First-principles data

r2SCAN on r2SCAN+rVV10 geometries gives intact adsorbed SiH2Cl2 on bare, unpassivated (100) TiN (0.86 nm⁻² coverage) (remark: at best metastable, as a reacted form is lower) a work function with the adsorbate of 3.40 eV.

r2SCAN on r2SCAN+rVV10 geometries predicts that reacted HCHO (split into CHO (on Ir) and H (on Ir)) on adsorbate-free Ir(111) (0.98 nm⁻² coverage) (remark: other products may be lower) has a work function with the adsorbate of 5.27 eV.

r2SCAN on r2SCAN+rVV10 geometries gives reacted SnCl4 (split into Cl2Sn (on Ru) and 2 × Cl (on Al and Ru)) on bare, unpassivated (110) RuAl (1.00 nm⁻² coverage) (remark: other products may be lower) a work function with the adsorbate of 5.23 eV.

r2SCAN on r2SCAN+rVV10 geometries gives intact adsorbed SiMe4 on Ru(0001), with a quarter layer of O in hcp hollows (2×2) (coverage 0.99 per nm²) a work function with the adsorbate of 4.58 eV.